[r2SCAN] Hf3ZrC2 (R-3m): magnetic moment per atom = 0.00 μB/atom
[r2SCAN] tetragonal intermetallic Sc4Co3Ru (P4/mmm, #123): magnetic moment per atom = 0.00 μB/atom